Simulation summary

r²SCAN+rVV10//rev-vdW-DF2 run on reaction TiCpCl3* → TiCpCl2* + Cl* on Al-terminated Al3Ti(110) precovered with 2.9 CH3CH(CH2)CH3 per nm², simulation cell of 1.4 nm² in the surface plane (remark: the same calculation in rev-vdW-DF2 missed its lab check on clean surfaces' barriers; the layer rearranges into a higher form than its reference, and a lower one may exist; the search may have missed a lower arrangement of the layer; any barrier to entering the layer is left out) finished: energy of the activated complex relative to the reactant in the gas phase = -0.75 eV
harmonic transition-state theory on RPBE//rev-vdW-DF2 run on CH₃C(CH)NH₂* → CH₂C(CH)NH₂* + H* step on a θ-CuAl₂(101) slab with mixed Al/Cu termination finished: log10 of the forward rate constant in s⁻¹ at 200 °C = 0.4, log10 of the forward rate constant in s⁻¹ at 300 °C = 2.5, log10 of the forward rate constant in s⁻¹ at 400 °C = 3.9
rev-vdW-DF2//r²SCAN+rVV10 run on clean Y₂O₃(111) surface of the bixbyite phase, reaction YCl3* + DME(g) → YCl3(DME)* (DME = 1,2-dimethoxyethane) at a top Y atom (originally bonded to 5 O), lateral cell area of 1.94 nm² (remark: not checked against measurements; a state may be metastable) finished: reaction energy of the ligand uptake step = -0.68 eV
ωB97X-D3(BJ) run on oxidative addition of CH₄ to Rh(C₂H₄)₂(acac) in the gas phase, giving RhH(C₂H₄)₂(acac)(CH₃), acac: acetylacetonate (remark: a species has a lower, rearranged form) finished: q_Hirshfeld(Rh) in the product = 0.41 e
one-shot HSE06 on r²SCAN+rVV10 orbitals and geometries run on free-standing 4-cation-layer (0001) slab of hexagonal P-3m1 La₂O₃, each face with 3 O swapped for 2 F apiece per 53 Å² cell, 2 × 2 lateral supercell, indexing cell 3.9 × 3.9 × 6.1 Å (remark: not checked against measurements; the film left that phase as it relaxed, and what it became depends on the search; the phase may yet survive in DFT) finished: slab excess energy over the bulk crystal and isolated HF and H₂O at 0 K, divided by the combined area of both faces = -1.880 J m⁻², energy relative to the bulk hexagonal (P-3m1) phase and free HF and H2O at 0 K = -783.7 meV per cation, energy of the exchange reaction between the bare film and HF, evolving H₂O, per O replaced by 2 F (negative if exothermic) = -2.893 eV
r²SCAN+rVV10 run on hydroxylated m-HfO₂(-111) (2.3 terminal OH and 2.3 μ-OH per nm²), band of the torsion of CH3 bonded to C (mixed with the skeletal bend at Ga bonded to two C and two O; one mode per cell) at the reacting site after the step O-H* + GaEt3 → O-GaEt2* + C2H6, lateral cell size 1.3 nm² (remark: not checked against measurements; the product may have lower forms) finished: integrated IR absorption intensity per cell, polarised along the surface normal = 1.4 km/mol
LAK on r²SCAN geometries run on amorphous In-Ga-Zn oxide (In:Ga:Zn = 1:1:4), 12 In atoms, defect-free, quenched sample 5 (remark: such values missed their lab check, which had only other elements; a learned potential made the glass) finished: ¹¹⁵In C_Q magnitude averaged over all sites = 171 MHz, magnitude of the ¹¹⁵In quadrupole coupling constant C_Q averaged over the 8 atoms with 5 O nearest neighbors = 174 MHz, magnitude of the ¹¹⁵In quadrupole coupling constant C_Q averaged over the 3 atoms with 6 O nearest neighbors = 158 MHz
PBEsol on r²SCAN geometries run on Na-for-W substitution in amorphous W₃₆Si₁₄N₅₀, mean value over the sites sampled (remark: not checked against measurements; a learned potential made the glass; only 2 sites gave a value; sites were chosen for an easy hop of the host's atom) finished: ΔE‡ for the hop into a neighboring W vacancy = 0.88 eV
harmonic transition-state theory on rev-vdW-DF2 run on decomposition of surface-bound CH₃CH₂OH to surface-bound CH₃CHOH and H on Mo(110) with 5.3 coadsorbed I atoms per nm², simulation cell of 1.12 nm² in the surface plane (remark: this method missed its lab check on clean surfaces' barriers; the barrier may be too high, as the path starts above the reactants' lowest state) finished: log10 of the reactive uptake coefficient at 300 °C, excluding site blocking by the layer = -5.6
r²SCAN+rVV10 run on clean β-Si₃N₄(0001) surface, Pt atom (in C8H12Pt; bonded to 3 C, and to N of the surface) of reacted Pt(MeCp)Me3 (split into C9H15Pt (on N and Si) and H (on N)), adsorbed at a surface density of 0.67 × 10¹⁴ per cm² (remark: the surface is metastable, as it has a lower form; other products may be lower) finished: minimum bond distance r_min(Pt–C) = 2.00 angstrom, length of the longest platinum–carbon bond = 2.21 angstrom, r(Pt_ads–N_surf) = 2.16 angstrom, height above the topmost non-hydrogen atom of the adsorbate-free surface = 1.8 angstrom
r²SCAN+rVV10 run on polar orthorhombic (Pca21) Hf₀.₂₅Zr₀.₇₅O₂ with Ca on 6.25% of the cation sites and compensating vacancies on 3.12% of the O sites, unstressed, a single quasi-random Zr₂₃Hf₇Ca₂O₆₂ supercell, uniform P reversal in which polar and spacer layers trade places (remark: not checked against measurements) finished: activation barrier for ferroelectric switching = 47.7 meV per formula unit, total energy change on polarization reversal with the dopant configuration frozen = 41.5 meV per formula unit, P_s along c (ΔP/2) = 43.8 μC/cm²
r²SCAN+rVV10 run on non-crystalline TiSi₂O₆, one Kr atom, at one cell's bottleneck, in a ring of 2 Ti, 4 Si and 6 O atoms, centred 1.86 Å from the nearest atom of the undisturbed glass, closest contact Kr to O 2.73 Å (remark: not checked against measurements; a learned potential made the glass) finished: activation energy of permeability (peak of the lowest-barrier path across the glass, gas-phase reference) = 1.97 eV, diffusion activation energy E_D (maximum along the most favourable pathway through the glass, measured from the most stable site) = 2.25 eV, zero-point energy (ZPE) correction to the energy barrier for permeation = 0.02 eV
rev-vdW-DF2 run on reaction ScCp2Cl* → ScCpCl* + (Cp)* on Al/Sc-terminated Al3Sc(111) precovered with 10.3 H per nm², simulation cell of 2.03 nm² in the surface plane (remark: DFT didn't follow the whole path) finished: Sc-C bond length in the transition state (breaking bond) = 3.17 angstrom, TS imaginary mode frequency with a frozen slab (absolute value) = 62 cm⁻¹, net atomic Bader charges summed over the adsorbate in the transition state = -0.13 e, ΔZPE‡ (forward) = -0.06 eV
r²SCAN run on amorphous InZnO_x (In/Zn = 1/3), Zn atom (bonded to 4 O; 3.19 Å from the defect) at interstitial H (charge -1; as H on metal; nearest metals Zn at 1.6 Å, Zn at 1.7 Å, Zn at 2.8 Å, Zn at 3.1 Å and Zn at 3.2 Å) (remark: such values missed their lab check; a learned potential made the glass; usually not the lowest form at this charge; includes a lasting rearrangement of the glass) finished: ⁶⁷Zn quadrupolar coupling constant C_Q = 11.6 MHz, quadrupole asymmetry parameter η = 0.48
r²SCAN+rVV10//rev-vdW-DF2 run on reaction O₂* → 2 O* on Rh(211) precovered with 1.7 hfac per nm², 1.78 nm² cell, hfac: hexafluoroacetylacetonate (remark: the same calculation in rev-vdW-DF2 missed its lab check on clean surfaces' barriers; the layer has a lower arrangement that the search missed; the search may have missed a lower arrangement of the layer; the slab's lower magnetic state isn't used) finished: forward barrier E_a,fwd, referenced to the adsorbed reactant = 0.33 eV, E_a of the reverse step, with the products adsorbed apart as the reference = 3.05 eV
transition-state theory on rev-vdW-DF2//r²SCAN+rVV10 run on bare InAs(110), reaction NH3 → NH2* + H* (dissociative adsorption), 1.57 nm² cell (remark: r2SCAN+rVV10 missed its lab check on barriers) finished: log10[k(400 °C)/s⁻¹], starting from the adsorbed state = -0.4
r²SCAN+rVV10 run on otherwise hydrogen-terminated Si(111) surface, gain peak (mostly the Si-H stretch of SiH bonded to three Si) in the infrared difference spectrum (after less before, reacting groups only, field normal to the surface, 20 cm-1 line width) of the step B2H6(g) → BH3* + BH3(g) (at two neighbouring top atoms (bare Si and bare Si)), lateral cell size 1.2 nm² (remark: the product may have lower forms) finished: harmonic vibrational frequency = 2177 cm⁻¹
HSE06 (relaxed in HSE06) run on single F-for-O substitution in an amorphous oxide with cation composition In:Ga:Zn = 4:1:1 (remark: a learned potential made the glass; not checked against measurements; the sites that gave a value needn't be typical; some of the neutral vacancies are shallow in r2SCAN, and may ionise in a larger cell) finished: standard deviation over sites of the Fermi level, counted upwards from the conduction band minimum, at which the ion takes two electrons and parts into a neutral O vacancy and a distant ion (charge +1) = 0.10 eV
ωB97M-V/SMD//B3LYP-D4 with no outer waters run on aqueous [Sn(HPO4)(OH)3(H2O)2]⁻, octahedral, singlet, ligand bound by 1 phosphoryl O, protonated at phosphoryl O; ligand, in any protonation state: phosphate finished: Wiberg bond order from Sn to the ligand's phosphoryl O = 0.47, minimum Sn–OH Wiberg bond order = 0.60, greatest Wiberg bond index from Sn to a hydroxido ligand = 0.61, Wiberg bond index for Sn–O(aqua) = 0.30
ωB97M-V/C-PCM//B3LYP-D4 run on oxidation of the Ge–Si bond in GeH(SiH₃)₂-SiH₃ (a cluster model of SiGe) by aqueous H₂O₂ in the presence of F⁻, extra explicit H2O: 3, etchant: 1 M and preassociated, oxidation: multistep (remark: this method missed its lab check; ωB97M-V's barriers for Ge and SiGe are far above those from measured etch rates) finished: ΔG‡ at 25 °C (maximum rise in G from the reactants or any prior minimum) = 95.8 kJ/mol, log10 of the Eyring rate constant per bond (s⁻¹) at 25 °C and 1 M preassociated etchant = -4.0
transition-state theory on r²SCAN+rVV10 run on amorphous GeSe2, reaction Ge-Se + HCl → Ge-Cl + H-Se of one molecule with one Ge-Se bond, at one 2.35 Å bond picked as typical, with the attacked Ge bonded to 4 Se, and the leaving Se to 2 Ge at an angle of 107° to the bond (remark: not checked against measurements; a learned potential made the glass; may be several orders of magnitude too high; the highest of 2 saddles; no tunnelling or back reaction) finished: log10 of the rate constant in s⁻¹ from the pre-reaction complex at 25 °C = -0.7, reaction rate per bond at 25 °C in equilibrium with a gas reservoir at 1 bar (log10 of the value in s⁻¹) = -13.7
harmonic transition-state theory on optB88-vdW//rev-vdW-DF2 run on decomposition of AlH(CH₃)₂* to AlH(CH₃)* + CH₃* on the (110) face of RhAl terminated by both aluminum and rhodium and carrying 15.8 Al adatoms per square nanometer, simulation cell of 1.01 nm² in the surface plane (remark: the same calculation in rev-vdW-DF2 missed its lab check on clean surfaces' barriers; the surface itself rearranges; an adsorbed state may be short-lived) finished: log10 of the reverse rate constant in s⁻¹ at 300 °C, per site at unit coverages = 10.1
HSE06 run on corundum (aluminum oxide), nitrogen–hafnium defect pair (N_O–Hf_Al), charge -1, spin 1/2, about C1 symmetry, nucleus: N with 3 Al at 1.82 to 1.92 Å and 1 Hf at 2.05 Å, part of the defect, 2.05 Å from the atom with the most spin finished: smallest-magnitude principal value of the ¹⁴N hyperfine tensor = -0.40 MHz, ¹⁴N A-tensor eigenvalue of intermediate magnitude = -1.22 MHz, largest-magnitude principal value of the ¹⁴N hyperfine tensor = -1.46 MHz, part of the ¹⁴N hyperfine constant a_iso due to core-electron spin polarization = 0.54 MHz
r²SCAN+rVV10 run on F-covered Pd(111) (1.0 F atoms per nm² on the terrace), etch step *PdF + *F → PdF2(g) (the Pd is an adatom, and takes F from the terrace), lateral cell area of 1.05 nm² (remark: r2SCAN+rVV10's magnetism here may be an artefact; the saddle may be that of another motion) finished: r(Pd-F) at the TS, bond formed = 2.93 angstrom, Pd-F interatomic distance at the saddle point, shorter of two bonds the reaction breaks = 2.26 angstrom, Pd-F distance at the transition state, a bond that the reaction breaks, longer of two = 2.43 angstrom, lower bound on the imaginary frequency of the transition state = 81 cm⁻¹